| compound | symmetry | case | method | formation energy [eV] |
|---|---|---|---|---|
| InGa₂As₃ | P3m1 | neutral gallium-on-arsenic antisite defect (Ga(As)) (next to 3 Ga and 1 In), 24-site supercell, all Δμ = 0 relative to the elemental phases | PET-OMat-S (machine-learned potential) | 1.64 |